Compound	Symmetry	Method	Spin polarization of the current [%]
Cs3IBr	P21/m	r2SCAN+rVV10	27
LiY2Ti2O5S2	Immm	DFT (r2SCAN)	61
NaAg2F4	I41/amd	DFT (r2SCAN)	-100
Ce4N2Se3	C2/c	DFT (r2SCAN)	98
Np2O2Cl5	C2/m	r2SCAN+U	100
AgCu2PdF8	C2/m	r2SCAN+U	4
KBeTiTe3	P21/m	r2SCAN+rVV10	100
LaRhAsO	P4/nmm	DFT (r2SCAN)	19